First-principles data

LaZnGaAl2 [I-4m2, No. 119] by DFT (r2SCAN) → lanthanum 5d density of states at the Fermi energy per eV per lanthanum atom 0.27, lanthanum 4f density of states at the Fermi energy per eV per lanthanum atom 0.10, zinc 3d density of states at the Fermi energy per eV per zinc atom 0.007, gallium 4s density of states at the Fermi energy per eV per gallium atom 0.056, gallium 4p density of states at the Fermi energy per eV per gallium atom 0.12, aluminum 3p density of states at the Fermi energy per eV per aluminum atom 0.18
ZrNiRhCu [Pmmm, No. 47] by DFT (r2SCAN) → zirconium 4d density of states at the Fermi energy per eV per zirconium atom 0.37, nickel 3d density of states at the Fermi energy per eV per nickel atom 0.14, rhodium 4d density of states at the Fermi energy per eV per rhodium atom 0.055, copper 3d density of states at the Fermi energy per eV per copper atom 0.090
LaPdAu3 [P21/m, No. 11] by DFT (r2SCAN) → lanthanum 5d density of states at the Fermi energy per eV per lanthanum atom 0.70, lanthanum 4f density of states at the Fermi energy per eV per lanthanum atom 0.065, palladium 4d density of states at the Fermi energy per eV per palladium atom 0.12, gold 5d density of states at the Fermi energy per eV per gold atom 0.062
W2RhPt6 [C2/m, No. 12] by DFT (r2SCAN) → tungsten 5d density of states at the Fermi energy per eV per tungsten atom 0.83, rhodium 4d density of states at the Fermi energy per eV per rhodium atom 0.91, platinum 5d density of states at the Fermi energy per eV per platinum atom 0.60
VNi6Al3 [P21/m, No. 11] by DFT (r2SCAN) → vanadium 3d density of states at the Fermi energy per eV per vanadium atom 1.11, nickel 3d density of states at the Fermi energy per eV per nickel atom 0.55, aluminum 3p density of states at the Fermi energy per eV per aluminum atom 0.25
HfPtIn [P-62c, No. 190] by DFT (r2SCAN) → hafnium 5d density of states at the Fermi energy per eV per hafnium atom 0.55, platinum 5d density of states at the Fermi energy per eV per platinum atom 0.15, indium 5s density of states at the Fermi energy per eV per indium atom 0.013, indium 5p density of states at the Fermi energy per eV per indium atom 0.16
Th6Cd7 [Pbam, No. 55] by DFT (r2SCAN) → thorium 6d density of states at the Fermi energy per eV per thorium atom 0.95, thorium 5f density of states at the Fermi energy per eV per thorium atom 0.25, cadmium 4d density of states at the Fermi energy per eV per cadmium atom 0.013
LaY5Se6 [C2/m] by DFT (r2SCAN) → lanthanum 5d density of states at the Fermi energy per eV per lanthanum atom 0.90, lanthanum 4f density of states at the Fermi energy per eV per lanthanum atom 0.25, yttrium 4d density of states at the Fermi energy per eV per yttrium atom 0.84, selenium 4p density of states at the Fermi energy per eV per selenium atom 0.079
Rb2BaTlAs2 [Pmc21, No. 26] by r2SCAN+rVV10 → barium 5d density of states at the Fermi energy per eV per barium atom 0.12, thallium 6s density of states at the Fermi energy per eV per thallium atom 0.24, thallium 6p density of states at the Fermi energy per eV per thallium atom 0.18, arsenic 4s density of states at the Fermi energy per eV per arsenic atom 0.023, arsenic 4p density of states at the Fermi energy per eV per arsenic atom 0.43
YbSe2 [P4/nmm, No. 129] by DFT (r2SCAN) → ytterbium 5d density of states at the Fermi energy per eV per ytterbium atom 0.062, ytterbium 4f density of states at the Fermi energy per eV per ytterbium atom 3.58, selenium 4p density of states at the Fermi energy per eV per selenium atom 0.37
TbIr4B4 [P42/n] by DFT (r2SCAN) → terbium 5d density of states at the Fermi energy per eV per terbium atom 0.26, iridium 5d density of states at the Fermi energy per eV per iridium atom 0.34, boron 2p density of states at the Fermi energy per eV per boron atom 0.090
ScNi4In [F-43m, No. 216] by DFT (r2SCAN) → scandium 3d density of states at the Fermi energy per eV per scandium atom 0.33, nickel 3d density of states at the Fermi energy per eV per nickel atom 0.78, indium 5s density of states at the Fermi energy per eV per indium atom 0.055, indium 5p density of states at the Fermi energy per eV per indium atom 0.42